Computed values

When SiBr3N(CH3)2* → SiBr2N(CH3)2* + Br* on the Si-terminated (10-11) surface of hexagonal MoSi2 is calculated with harmonic transition-state theory on rev-vdW-DF2 (remark: this method missed its lab check on barriers; the surface itself rearranges; the saddle is mainly another motion than the bond's breaking), the log10 of the reverse rate constant in s⁻¹ at 300 °C, per site at unit coverages is -4.7.
When the surface reaction cyclo[CH2CH2CH2CH2CHCH]* → cyclo[CH2CH2CH2CHCHCH]* + H* over the Al-terminated (110) plane of Al3Ti is calculated with harmonic transition-state theory on optB88-vdW//rev-vdW-DF2 (remark: the same calculation in rev-vdW-DF2 missed its lab check on barriers; a lower minimum than the products' lies just after the saddle), the log10 of the reverse rate constant in s⁻¹ at 300 °C, per site at unit coverages is 5.0.
When *OOH → *O2 + *H over Rh(111) is calculated with harmonic transition-state theory on r2SCAN+rVV10//rev-vdW-DF2 (remark: the same calculation in rev-vdW-DF2 missed its lab check on barriers; the barrier may be far too high, as the path may not begin at the reactant's lowest pose; only an estimate, as no saddle converged; the slab's lower magnetic state isn't used), the log10 of the reverse rate constant in s⁻¹ at 300 °C, per site at unit coverages is 5.9.
When the reaction Ru(acac)3* + H* → Ru(acac)2* + Hacac* on Ru(0001) (Hacac: acetylacetone (enol), acac: acetylacetonate) is calculated with harmonic transition-state theory on rev-vdW-DF2 (remark: this method missed its lab check on barriers; only an estimate, as no saddle converged), the log10 of the reverse rate constant in s⁻¹ at 300 °C, per site at unit coverages is -4.4.
When the surface reaction Mo(CH3)F5(ads) + H(ads) → MoF5(ads) + CH4(ads) on Mo(110) is calculated with harmonic transition-state theory on rev-vdW-DF2 (remark: this method missed its lab check on barriers; only an estimate, as no saddle converged; a reactant or product has no intact minimum), the log10 of the reverse rate constant in s⁻¹ at 300 °C, per site at unit coverages is -4.1.
We ran harmonic transition-state theory on r2SCAN+rVV10//rev-vdW-DF2 on iodine transfer from adsorbed SiI2N(C(CH3)(NCH3))(CH3) to the Ni-terminated δ-Ni2Si(100) surface (b < a < c cell) leaving adsorbed SiIN(C(CH3)(NCH3))(CH3) (remark: the same calculation in rev-vdW-DF2 missed its lab check on barriers; an adsorbate has partly split) and found that its log10 of the reverse rate constant in s⁻¹ at 300 °C, per site at unit coverages is 1.1.
When the decomposition AlH3F* → AlH3* + F* over Al-terminated γ-TiAl(110) is calculated with harmonic transition-state theory on RPBE//rev-vdW-DF2 (remark: the barrier may be far too high, as the path may not begin at the reactant's lowest pose), the log10 of the reverse rate constant in s⁻¹ at 300 °C, per site at unit coverages is 11.3.
We ran harmonic transition-state theory on optB88-vdW//rev-vdW-DF2 on the surface reaction Ir(CH2CHCH2)(CO)3(ads) + O(ads) → Ir(CH2CCH2)(CO)3(ads) + OH(ads) on Ir(111) (remark: the same calculation in rev-vdW-DF2 missed its lab check on barriers; the barrier may be far too high, as the path may not begin at the reactant's lowest pose) and found that its log10 of the reverse rate constant in s⁻¹ at 300 °C, per site at unit coverages is -0.3.
When the reaction Ta(CH3)3Cl2* + H* → Ta(CH3)3Cl* + HCl* on Al-terminated Al3Ta(110) is calculated with harmonic transition-state theory on RPBE//rev-vdW-DF2 (remark: only an estimate, as no saddle converged), the log10 of the reverse rate constant in s⁻¹ at 300 °C, per site at unit coverages is 4.9.
We ran harmonic transition-state theory on optB88-vdW//rev-vdW-DF2 on the formation of cyclo[CH2CHCHCHCH2CHCHCH]* and H* from cyclo[CH2CH2CHCHCH2CHCHCH]* on the Si termination of PtSi(011) (lattice constants b < a < c) (remark: the same calculation in rev-vdW-DF2 missed its lab check on barriers) and found that its log10 of the reverse rate constant in s⁻¹ at 300 °C, per site at unit coverages is 2.8.
We ran harmonic transition-state theory on optB88-vdW//rev-vdW-DF2 on the reaction Al(CH3)2* → Al(CH3)* + CH3* on Al/Ni-terminated NiAl(110) precovered with 6.4 CH per nm² (0.94 nm² surface supercell) (remark: the same calculation in rev-vdW-DF2 missed its lab check on clean surfaces' barriers; the layer rearranges into a lower form than its reference; the layer has a lower arrangement that the search missed) and found that its log10 of the reverse rate constant in s⁻¹ at 300 °C, per site at unit coverages is 12.2.
We ran harmonic transition-state theory on r2SCAN+rVV10//rev-vdW-DF2 on the reaction NH3* + O* → NH2* + OH* on Si-terminated NiSi2(111) (remark: the same calculation in rev-vdW-DF2 missed its lab check on barriers; no saddle, as the path falls straight to the products) and found that its log10 of the reverse rate constant in s⁻¹ at 300 °C, per site at unit coverages is 1.5.
We ran harmonic transition-state theory on rev-vdW-DF2 on the surface step Al(acac)Cl2(ads) → Al(acac)Cl(ads) + Cl(ads) on CoAl(110) (Al/Co termination) (acac: acetylacetonate) (remark: this method missed its lab check on barriers; the program warned about an electronic state; the saddle has no imaginary mode on a rigid slab) and found that its log10 of the reverse rate constant in s⁻¹ at 300 °C, per site at unit coverages is 8.2.
When the step NH2* + O* → NH* + OH* on the Ru/Si-terminated (110) facet of RuSi in the CsCl structure is calculated with harmonic transition-state theory on rev-vdW-DF2 (remark: this method missed its lab check on barriers), the log10 of the reverse rate constant in s⁻¹ at 300 °C, per site at unit coverages is 7.1.
When the dissociation step SiI2N(CH3)2(a) → N(CH3)2(a) + SiI2(a) on the Si-terminated C49-TiSi2(021) slab (bulk cell with a < c < b) is calculated with harmonic transition-state theory on r2SCAN+rVV10//rev-vdW-DF2 (remark: the same calculation in rev-vdW-DF2 missed its lab check on barriers; an adsorbate has partly split; the saddle has no imaginary mode on a rigid slab; further bonds break past the saddle), the log10 of the reverse rate constant in s⁻¹ at 300 °C, per site at unit coverages is 7.3.
We ran harmonic transition-state theory on optB88-vdW//rev-vdW-DF2 on C6* (chain) → CCCCC* + C* on Si-terminated CoSi2(111) (chain-C6: a chain of bare carbon atoms) (remark: the same calculation in rev-vdW-DF2 missed its lab check on barriers; the surface itself rearranges; a lower minimum than the products' lies just after the saddle) and found that its log10 of the reverse rate constant in s⁻¹ at 300 °C, per site at unit coverages is 9.8.
When the reaction Mo((CH3)3CN)* → Mo* + (CH3)3CN* on Mo/N-terminated β-Mo2N(001) is calculated with harmonic transition-state theory on r2SCAN+rVV10//rev-vdW-DF2 (remark: the same calculation in rev-vdW-DF2 missed its lab check on barriers; the barrier may be too low, as DFT didn't follow the whole path), the log10 of the reverse rate constant in s⁻¹ at 300 °C, per site at unit coverages is 8.6.
When the surface reaction CH3CH2CH3_ads → CH3CH2CH2_ads + H_ads on NiSi(010) terminated by both Ni and Si atoms (axis convention b < a < c) is calculated with harmonic transition-state theory on RPBE//rev-vdW-DF2, the log10 of the reverse rate constant in s⁻¹ at 300 °C, per site at unit coverages is -1.4 and the log10 of the reactive sticking probability at 300 °C is -17.5.
When W(C2H4)F5(a) → WF5(a) + C2H4(a) on the tungsten (110) surface is calculated with harmonic transition-state theory on RPBE//rev-vdW-DF2 (remark: the saddle is mainly another motion than the bond's breaking), the log10 of the reverse rate constant in s⁻¹ at 300 °C, per site at unit coverages is -0.5.
We ran harmonic transition-state theory on r2SCAN+rVV10//rev-vdW-DF2 on the reaction Sc(CH3CH(CH2)CH3)Cp2* → ScCp2* + CH3CH(CH2)CH3* on Al/Sc-terminated Al3Sc(111) (remark: the same calculation in rev-vdW-DF2 missed its lab check on barriers) and found that its log10 of the reverse rate constant in s⁻¹ at 300 °C, per site at unit coverages is 4.8.
We ran harmonic transition-state theory on RPBE//rev-vdW-DF2 on the reaction Co(PF3)3* → Co(PF3)2* + PF3* on Co/Si-terminated CoSi(100) (remark: a bond is so stretched that an adsorbate may be little more than its pieces; no saddle, as the path falls straight to the products) and found that its log10 of the reverse rate constant in s⁻¹ at 300 °C, per site at unit coverages is -0.5.
When *SiH3Cl → *SiH3 + *Cl over Cu(111) is calculated with harmonic transition-state theory on RPBE//rev-vdW-DF2, the log10 of the reverse rate constant in s⁻¹ at 300 °C, per site at unit coverages is 4.5 and the log10 of the reactive sticking probability at 300 °C is -11.5.
We ran harmonic transition-state theory on RPBE//rev-vdW-DF2 on dissociation of adsorbed MoCl5 into MoCl4* and Cl* on Si-terminated Mo5Si3(110) (remark: a bond is so stretched that an adsorbate may be little more than its pieces; it probably has a faster way to split) and found that its log10 of the reverse rate constant in s⁻¹ at 300 °C, per site at unit coverages is 1.3.
We ran harmonic transition-state theory on optB88-vdW//rev-vdW-DF2 on the reaction Cu(P(CH3)3)(acac)* → Cu(acac)* + P(CH3)3* on Al-terminated θ-CuAl2(001) (acac: acetylacetonate) (remark: the same calculation in rev-vdW-DF2 missed its lab check on barriers; the surface itself rearranges; the barrier may be far too high, as the path may not begin at the reactant's lowest pose) and found that its log10 of the reverse rate constant in s⁻¹ at 300 °C, per site at unit coverages is 7.6.